## antipolar orthorhombic ZrO2 (Pbca) with 3.12 cat.% Y, 3.12 cat.% Gd and charge-compensating oxygen vacancies (1.56% of O sites), fully relaxed Zr30YGdO63 supercell, one special quasi-random structure
r²SCAN results
remark: not checked against measurements
energy relative to the polar Pca21 phase: -5.3 meV per formula unit

## monoclinic (P21/c) Hf0.75Zr0.25O2 with uncompensated vacancies on 6.25% of the O sites, stress-free, one quasi-random Hf24Zr8O60 cell
PBEsol results
remark: not checked against measurements
energy relative to the polar Pca21 phase: -40.7 meV per formula unit

## monoclinic (P21/c) HfO2 with La on 6.25% of the cation sites, compensating vacancies on 1.56% of the O sites and uncompensated vacancies on 3.12% of the O sites, stress-free, one quasi-random Hf30La2O61 cell
r²SCAN results
remark: not checked against measurements
energy relative to the polar Pca21 phase: -31.7 meV per formula unit

## antipolar orthorhombic (Pbca) Hf0.5Zr0.5O2 with N on 3.12% of the anion sites and F on 3.12% of the anion sites, fully relaxed Hf16Zr16O60N2F2 supercell, one special quasi-random structure
PBEsol results
remark: not checked against measurements
energy relative to the polar Pca21 phase: -12.7 meV per formula unit

## yttrium and vanadium co-doped tetragonal-phase ZrO2 (P42/nmc), at 6.25% and 6.25% of cation sites, respectively, fully relaxed Zr28Y2V2O64 supercell, one special quasi-random structure
r²SCAN results
remark: the same calculation in r2SCAN+rVV10 missed its lab check
energy relative to the polar Pca21 phase: -32.4 meV per formula unit

## antipolar Pbca-HfO2 with 6.25% of the host cations replaced by lithium and 4.69% of the oxygen sites left vacant to compensate, fully relaxed Hf30Li2O61 supercell, one special quasi-random structure
r2SCAN+rVV10 results
remark: not checked against measurements
energy relative to the polar Pca21 phase: -9.7 meV per formula unit

## scandium and vanadium co-doped tetragonal-phase ZrO2 (P42/nmc), at 9.38% and 9.38% of cation sites, respectively, fully relaxed Zr26Sc3V3O64 supercell, one special quasi-random structure
r2SCAN+rVV10 results
remark: this method missed its lab check
energy relative to the polar Pca21 phase: -33.9 meV per formula unit

## HfO2 in the orthorhombic Pbcn structure with 3.12% Ca and 6.25% Nb substitution on the cation sublattice, fully relaxed Hf29Nb2CaO64 supercell, one special quasi-random structure
HSE06 on r2SCAN+rVV10 geometries results
remark: not checked against measurements
energy relative to the polar Pca21 phase: -7.2 meV per formula unit

## antipolar orthorhombic HfO2 (Pbca) with 6.25 cat.% Y, 6.25 cat.% Gd and charge-compensating oxygen vacancies (3.12% of O sites), fully relaxed Hf28Y2Gd2O62 supercell, one special quasi-random structure
HSE06 on r2SCAN+rVV10 geometries results
remark: not checked against measurements
energy relative to the polar Pca21 phase: -0.9 meV per formula unit

## antipolar orthorhombic (Pbca) Hf0.25Zr0.75O2 with Sr on 3.12% of the cation sites and compensating vacancies on 1.56% of the O sites, stress-free, one quasi-random Zr24Hf7SrO63 cell
HSE06 on r2SCAN+rVV10 geometries results
remark: not checked against measurements
energy relative to the polar Pca21 phase: -9.3 meV per formula unit

## antipolar orthorhombic (Pbca) ZrO2 with Mg on 3.12% of the cation sites and Ta on 6.25% of the cation sites, stress-free, one quasi-random Zr29Ta2MgO64 cell
HSE06 on r2SCAN+rVV10 geometries results
remark: not checked against measurements
energy relative to the polar Pca21 phase: -6.5 meV per formula unit

## monoclinic-phase HfO2 (P21/c) with 3.12% of anion sites occupied by N and 3.12% by H, Hf32O60N2H2 supercell, zero stress
r²SCAN results
remark: not checked against measurements
energy relative to the polar Pca21 phase: -78.3 meV per formula unit

## monoclinic (P21/c) HfO2 with Sr on 3.12% of the cation sites, compensating vacancies on 1.56% of the O sites and uncompensated vacancies on 3.12% of the O sites, stress-free, one quasi-random Hf31SrO61 cell
PBEsol results
remark: not checked against measurements
energy relative to the polar Pca21 phase: -38.6 meV per formula unit

## tetragonal (P42/nmc) Hf0.75Zr0.25O2 with Ge on 6.25% of the cation sites, stress-free, one quasi-random Hf23Zr7Ge2O64 cell
r²SCAN results
remark: the same calculation in r2SCAN+rVV10 missed its lab check
energy relative to the polar Pca21 phase: 11.8 meV per formula unit

## P21/c Hf0.75Zr0.25O2 with 12.5% of the cations replaced by Al, charge-balanced by O vacancies at 3.12% site concentration, fully relaxed Hf21Zr7Al4O62 supercell, one special quasi-random structure
r2SCAN+rVV10 results
remark: not checked against measurements
energy relative to the polar Pca21 phase: -48.1 meV per formula unit

## ZrO2 in the antipolar Pbca structure, dual-substituted on the cation sublattice with 6.25% Al and 3.12% W, fully relaxed Zr29Al2WO64 supercell, one special quasi-random structure
HSE06 on r2SCAN+rVV10 geometries results
remark: not checked against measurements
energy relative to the polar Pca21 phase: 19.5 meV per formula unit

## antipolar orthorhombic (Pbca) Hf0.5Zr0.5O2 with Sc on 12.5% of the cation sites and Mo on 6.25% of the cation sites, stress-free, one quasi-random Hf13Zr13Sc4Mo2O64 cell
PBEsol results
remark: not checked against measurements
energy relative to the polar Pca21 phase: -3.6 meV per formula unit

## monoclinic (P21/c) ZrO2 with La on 6.25% of the cation sites and H on 3.12% of the anion sites, stress-free, one quasi-random Zr30La2O62H2 cell
LDA results
remark: not checked against measurements
energy relative to the polar Pca21 phase: -11.5 meV per formula unit

## non-polar orthorhombic (Pbcn) Hf0.5Zr0.5O2 with N on 1.56% of the anion sites and F on 1.56% of the anion sites, stress-free, one quasi-random Hf16Zr16O62NF cell
r2SCAN+rVV10 results
remark: not checked against measurements
energy relative to the polar Pca21 phase: 95.9 meV per formula unit

## monoclinic (P21/c) HfO2 with La on 12.5% of the cation sites and compensating vacancies on 3.12% of the O sites, with the dopants filling adjacent cation planes in turn, normal to the polar phase's a axis, Hf28La4O62 supercell, zero stress
HSE06 on r2SCAN+rVV10 geometries results
remark: not checked against measurements
energy relative to the polar Pca21 phase: -41.4 meV per formula unit

## antipolar orthorhombic (Pbca) HfO2 with La on 6.25% of the cation sites and compensating vacancies on 1.56% of the O sites, with the dopants filling adjacent cation planes in turn, normal to the polar phase's b axis, stress-free, Hf30La2O63 cell
r²SCAN results
remark: not checked against measurements
energy relative to the polar Pca21 phase: -14.6 meV per formula unit

## P21/c Hf0.75Zr0.25O2 with 6.25% of the cations replaced by Ca, charge-balanced by O vacancies at 3.12% site concentration, fully relaxed Hf23Zr7Ca2O62 supercell, one special quasi-random structure
HSE06 on r2SCAN+rVV10 geometries results
remark: not checked against measurements
energy relative to the polar Pca21 phase: -55.3 meV per formula unit

## HfO2 in the antipolar Pbca structure, dual-substituted on the cation sublattice with 6.25% Sr and 6.25% Mo, fully relaxed Hf28Sr2Mo2O64 supercell, one special quasi-random structure
r²SCAN results
remark: not checked against measurements
energy relative to the polar Pca21 phase: -9.3 meV per formula unit

## monoclinic ZrO2 of space group P21/c doped with Y (12.5% of cation sites) and Ge (6.25% of cation sites), compensated by vacancies on 3.12% of O sites, fully relaxed Zr26Y4Ge2O62 supercell, one special quasi-random structure
r2SCAN+rVV10 results
remark: not checked against measurements; the polar phase is strongly distorted
energy relative to the polar Pca21 phase: 3.9 meV per formula unit

## Mg/Nb co-substituted Hf0.5Zr0.5O2 (monoclinic, P21/c) with cation fractions of 6.25% and 12.5%, respectively, fully relaxed Hf13Zr13Nb4Mg2O64 supercell, one special quasi-random structure
r2SCAN+rVV10 results
remark: not checked against measurements
energy relative to the polar Pca21 phase: -52.3 meV per formula unit

## Mg/Nb co-substituted HfO2 (monoclinic, P21/c) with cation fractions of 3.12% and 6.25%, respectively, fully relaxed Hf29Nb2MgO64 supercell, one special quasi-random structure
r²SCAN results
remark: not checked against measurements
energy relative to the polar Pca21 phase: -59.4 meV per formula unit

## tetragonal (P42/nmc) ZrO2 with La on 6.25% of the cation sites and F on 3.12% of the anion sites, stress-free, one quasi-random Zr30La2O62F2 cell
LDA results
remark: the same calculation in r2SCAN+rVV10 missed its lab check
energy relative to the polar Pca21 phase: 0.8 meV per formula unit

## antipolar orthorhombic Hf0.5Zr0.5O2 (Pbca) with 6.25 cat.% La, 6.25 cat.% Gd and charge-compensating oxygen vacancies (3.12% of O sites), fully relaxed Hf14Zr14La2Gd2O62 supercell, one special quasi-random structure
PBEsol results
remark: not checked against measurements
energy relative to the polar Pca21 phase: 0.7 meV per formula unit

## P42/nmc-phase Hf0.5Zr0.5O2 whose cation sites are 6.25% Al and whose anion sites are 3.12% Cl, fully relaxed Hf15Zr15Al2O62Cl2 supercell, one special quasi-random structure
PBEsol results
remark: the same calculation in r2SCAN+rVV10 missed its lab check
energy relative to the polar Pca21 phase: 27.8 meV per formula unit

## P21/c Hf0.5Zr0.5O2 with C substituting on 1.56% of anion sites, charge-balanced by O vacancies at 1.56% site concentration, fully relaxed Hf16Zr16CO62 supercell, one special quasi-random structure
r2SCAN+rVV10 results
remark: not checked against measurements
energy relative to the polar Pca21 phase: -49.1 meV per formula unit

## HfO2 in the non-polar Pbcn orthorhombic phase with La at 6.25% of the cation sites and O vacancies at 1.56% (charge-compensating) plus 1.56% (uncompensated) of the O sites, fully relaxed Hf30La2O62 supercell, one special quasi-random structure
r²SCAN results
remark: not checked against measurements
energy relative to the polar Pca21 phase: 37.4 meV per formula unit

## lanthanum and vanadium co-doped tetragonal-phase HfO2 (P42/nmc), at 6.25% and 6.25% of cation sites, respectively, fully relaxed Hf28La2V2O64 supercell, one special quasi-random structure
PBEsol results
remark: the same calculation in r2SCAN+rVV10 missed its lab check; the tetragonal cell is distorted, and is tetragonal only on average
energy relative to the polar Pca21 phase: -17.8 meV per formula unit